{"formula": "Ti5SiAs2", "sg": "Fmmm", "xc": "r2SCAN", "total magnetic moment per atom [Bohr magnetons per atom]": 0.00}
{"formula": "Ba3Pd2O4Br2", "sg": "I4/mmm", "xc": "HSE06", "calculated E_g [eV]": 0.51}
{"formula": "BaSb2O6", "sg": "P-31m", "xc": "r2SCANh", "calculated minimum direct band gap [eV]": 4.87, "ρ [g/cm³]": 5.61, "energy above the lowest-energy combination of other phases [meV/atom]": -156}
{"formula": "Pd3S4Br2", "sg": "C2/m", "xc": "optB86b-vdW", "formation energy per atom [eV atom⁻¹]": -0.30}
{"formula": "magnesium nickel technetium oxide (MgNiTc2O6)", "sg": "R3", "xc": "r2SCAN+U", "total magnetic moment per atom [Bohr magnetons per atom]": 0.00}
{"formula": "thallium yttrium tin sulfide (Tl2Y2SnS5)", "sg": "R3m", "xc": "r2SCAN with spin-orbit coupling", "single-axis share of the spin texture at the conduction band minimum in r²SCAN [%]": 99, "r2SCAN VBM valley splitting [meV]": 0.000}
{"formula": "LaMoBO6", "sg": "P2_1", "xc": "PBE", "formation energy per atom [eV atom⁻¹]": -2.62}
{"formula": "Al2TeS2", "sg": "Cmc2_1", "xc": "HSEsol", "calculated minimum direct band gap [eV]": 3.09, "ρ [g/cm³]": 3.26, "energy above the lowest-energy combination of other phases [meV/atom]": 56}